GeClF2 [I4/mcm, no. 140] by r2SCAN+rVV10, from the Fermi surface -> ⟨ħω_p⟩ 4.19 eV
CoAl4 [Cmmm, no. 65] by r2SCAN, from the Fermi surface -> ⟨ħω_p⟩ 4.68 eV
YTe3 [Cmcm, no. 63] by r2SCAN+rVV10, from the Fermi surface -> ⟨ħω_p⟩ 6.02 eV
HfTaN2 [P4/mmm, no. 123] by r2SCAN, from the Fermi surface -> ⟨ħω_p⟩ 9.77 eV